Calculated properties

| formula | system | functional | remark | energy above the phase-separated mixture of 0.5 rutile TiO2 and 0.5 rutile GeO2 [meV per formula unit] |
|---|---|---|---|---|
| (101)-oriented TiO2/GeO2 superlattice in the rutile structure | 1/1 cation-layer stacking, stress-free | LDA | not checked against measurements | 122.3 |